Simulation summary

With r²SCAN, we obtain for a (100) slab of N-melilite (Y2Si3N4O3) (d_slab = 11.4 Å) an ionization potential (IP) of 4.71 eV.
Calculations on phosphorus incorporated on the carbon sublattice (P_C) in C2 K2 Pt1 (space group P-3m1) (substitution level 1/12) with r²SCAN yield a substitution energy of 0.89 eV.
Calculations on the (11-20) surface of RuRh (space group R-3m) (8.0 Å film) with PET-OMat-S (machine-learned potential) yield a surface energy σ of 2.58 J m⁻².
With PBE, we obtain for tantalum incorporated on the tungsten sublattice (Ta_W) in ordered W0.5Mo0.5O3 (space group P4mm) (substitution level 1/4) (remark: doubtful) a substitution energy of -0.64 eV.
With AM05, we obtain for a neutral vacancy on the nickel sublattice (V_Ni) (site 1 of 3) in Co1 Ni3 Si4 (space group Pm) (32-atom cell, chemical potentials of the pure elements) (remark: doubtful: it includes the strain energy of another functional's geometry) an energy of formation of 2.27 eV.
Calculations on a (10-10) slab of Fe1 Mn1 Te2 (space group P-3m1) (d_slab = 7.0 Å) with PBEsol (remark: doubtful) yield an average DOS within approximately ±0.2 eV of the Fermi level of 0.820 states/eV per atom and an electron spin polarization in an energy window around EF of -23.08 %.
With PBEsol, we obtain for a (0001) slab of Al1 Co1 W1 (space group P3112) (d_slab = 4.3 Å) a vacuum work function of 4.48 eV.
Calculations on Be2SeS (space group P-4m2) with PBEsol (remark: doubtful: it includes the strain energy of another functional's geometry) yield a mixing energy relative to BeSe and BeS in the F-43m structure of 14.62 meV atom⁻¹.
With PBE, we obtain for phosphorus incorporated on the oxygen sublattice (P_O) (next to 3 Mg and 1 Zn) in ordered Mg0.5Zn0.5O (space group P3m1) (substitution level 1/18) a net magnetic moment of the simulation cell (spin only) of 1 μB and a maximum spin magnetic moment on a single atom of 0.301 μB.
Calculations on a (11-20) slab of ordered Mg0.5Zn0.5Te (space group P3m1) (d_slab = 6.6 Å) with r²SCAN yield an ionization potential (IP) of 5.84 eV.
Calculations on Cu1 Ni1 Se1 Te1 (space group R3m) with PBEsol yield an average DOS within approximately ±0.2 eV of the Fermi level of 0.611 states/eV per atom and an average Fermi velocity of 5.525 10⁵ m/s.
Calculations on carbon incorporated on the nitrogen sublattice (C_N) (site 1 of 6) in Ga3 In2 N6 Y1 (space group P3m1) (16.7% C doping) with LDA (remark: doubtful) yield a net magnetic moment of the simulation cell (spin only) of 0.210 μB and a maximum spin magnetic moment on a single atom of 0.062 μB.
As measured, TiO2 (TiO2 (B), C2/m) has a band gap of 3.0 eV (n-type). With HSEsol, we obtain for a (110) slab of bronze-phase titanium dioxide (d_slab = 10.7 Å) a calculated E_gap of 4.26 eV.
Calculations on the (001) surface of MoFe2B4 (space group Immm) (6.3 Å film) with optB86b-vdW yield a calculated E_gap of 0.00 eV.
Experiment gives BN (hexagonal (α, graphite-like), P63/mmc) a formation enthalpy of -252.3 kJ/mol. With TPSS, we obtain for boron nitride (BN) (space group Fmm2) (remark: doubtful: it includes the strain energy of another functional's geometry) an E_form of -1.25 eV atom⁻¹.
With PBE, we obtain for the (100) surface of Sc3AlIn2N6 (space group C2/m) (14.1 Å film) (remark: doubtful: it includes the strain energy of another functional's geometry) a surface energy σ of 1.80 J m⁻².
With r²SCAN, we obtain for B1 Ga1 P2 (space group R3m) an E_form of -0.23 eV atom⁻¹.
With PET-OMat-S (machine-learned potential), we obtain for GaAlSe3 (space group Cc) an E_form of -0.71 eV atom⁻¹.
With RPBE, we obtain for a (010) slab of C3 Nb1 Ta1 W1 (space group Imm2) (d_slab = 4.4 Å) a calculated E_gap of 0.00 eV.
With MACE-MPA-0 (machine-learned potential), we obtain for CoNiB (space group Fmmm) a polycrystalline shear modulus in the Voigt-Reuss-Hill approximation of 107.8 GPa and a VRH-averaged elastic modulus E of 281.7 GPa.
Calculations on a neutral vacancy on the silicon sublattice (V_Si) (next to 3 Ge and 1 Si) in ordered Si0.5Ge0.375Sn0.125 (space group P3m1) (32-atom cell, chemical potentials of the pure elements) with PBE (remark: doubtful: it includes the strain energy of another functional's geometry) yield an energy of formation of 2.15 eV.
Calculations on Li3AlGa2O6 (space group C2/m) with MS2 (remark: doubtful: it includes the strain energy of another functional's geometry) yield a mixing energy relative to LiGaO2 and LiAlO2 in the R-3m structure of 7.673 meV atom⁻¹.
With PBEsol, we obtain for a (010) slab of Cd2 Te3 Zn1 (space group Imm2) (d_slab = 6.7 Å) an E_vac − E_CBM of 3.60 eV.
With TPSS, we obtain for a neutral Zn vacancy in PbZnO2 (space group P4/nmm) (32-atom cell) (remark: doubtful: the moment doesn't fit the electron count, so bands are partly filled on this k-mesh) a calculated largest gap near EF of 0.887 eV and a calculated gap between the highest occupied and lowest unoccupied levels of 0.000 eV.